Al5Cu3Pt2 in P4/mmm was studied in PET-OMat-S (machine-learned potential), where its volume equals 14.0 Å³ per atom.
Within PBEsol, TaZrC2 in Pmmm is found to have a density of states within about 0.2 eV of the Fermi level of 0.387 states/eV per atom.